Computed values

| Compound | Space group | Method | Remark | Energy of mixing from Bi2Te3 and Bi2Se3 in the R-3m structure [meV/atom] |
|---|---|---|---|---|
| ordered Bi2Te0.5Se2.5 | R3m | PET-MAD-S 1.6+D3(BJ) (machine-learned potential) | doubtful: the cell and its end members may not have kept one structure | -3.136 |